According to SevenNet-l3i5 (machine-learned potential), ordered Ta$_{0.5}$Nb$_{0.5}$C in Pmma, orthorhombic has a formation energy of -0.49 eV atom⁻¹.
When BaSO3 (P21/m) is measured, the formation enthalpy is -282.6 kcal/mol (298 K). At the SevenNet-l3i5 (machine-learned potential) level, BaSO$_3$ (barium sulfite) in P2$_1$/m, monoclinic shows a formation energy of -2.20 eV atom⁻¹.